Crystal, Space group, System, Method, Remark, Result
Ga4HgAs4Se(0001) surface, "R3m, no. 160", -, r2SCAN meta-GGA, -, E_surf 0.6 J m-2
HgPt7Ca2P3(118) surface, "I-4m2, no. 119", -, r2SCAN meta-GGA, -, E_surf 1.2 J m-2
C14 Ru2Sc(20-21) surface, -, -, r2SCAN+rVV10, -, E_surf 2.7 J m-2
SrCaC2O6, "Pmc21, no. 26", -, r2SCAN+rVV10, -, shear modulus μ 30 GPa; Young's modulus (Y) 80 GPa
Fe64MnSi63, "Pm-3m, no. 221", -, r2SCAN meta-GGA, -, E_f -0.3 eV atom⁻¹
Rb2CaF4, I4/mmm, -, EOM-CCSD, -, "average transition energy of the F-center absorption band at the EOM-CCSD level 3.26 eV; F-centre transition energy (lowest band component, EOM-CCSD) 2.99 eV; F-centre absorption band splitting by equation-of-motion CCSD 0.81 eV"
Cd5Te4Se(100) surface, "Imm2, no. 44", -, r2SCAN+rVV10, -, E_surf 0.4 J m-2
Ga2Pd2Sr, "P4/nmm, no. 129", -, r2SCAN meta-GGA, -, volume 20 Å³/atom
Al2IrO6, P321, -, r2SCAN+rVV10, -, net magnetization 0.0 Bohr magnetons per atom
GaAg16Y15Se32, "P1, no. 1", -, HSE06 hybrid DFT, -, calculated band gap 1.3 eV
Sn4Sr4O11, "P1, no. 1", Na_i, "r2SCAN, against HSE06's band edges", -, donor level below the CBM 0.64 eV; acceptor ionization energy 1.29 eV; deepest defect level measured from the nearest band edge 0.64 eV
Al2Ca5Sb6, "Pbam, no. 55", -, HSE06+D3, -, net magnetization 0.0 Bohr magnetons per atom
Y3Mg2Cd, P-3m1, -, r2SCAN meta-GGA, -, E_f -0.2 eV atom⁻¹
Ho2MgTiO6, P21/c, -, r2SCAN meta-GGA, 4f moments left out, net magnetization 0.0 Bohr magnetons per atom
MnTe7S8O32, "P1, no. 1", -, HSE06 hybrid DFT, -, calculated band gap 1.9 eV
Pt2Ca2Sb, "C2/c, no. 15", -, r2SCAN meta-GGA, -, volume 22 Å³/atom